r²SCAN run on HfTi2Si2 [P4/mbm], neutral Ti vacancy, 30-atom cell, from the pure elements finished: formation energy = 3.76 eV